Calculated properties

monoclinic hafnium dioxide, La$_{Hf}$-Zr$_{Hf}$ complex, charge +1, spin 1, about C1 symmetry, nucleus: Hf with 7 O at 2.02 to 2.45 Å, 5.06 Å from the atom with the most spin by HSE06 -> N↑ − N↓ in the atom's Voronoi cell -0.014 electrons, integrated s spin density inside the atomic PAW sphere -0.001 electrons, p contribution to the site's PAW-sphere spin magnetisation -0.001 electrons, atomic d spin population ρ$_{d}$ (PAW sphere) -0.013 electrons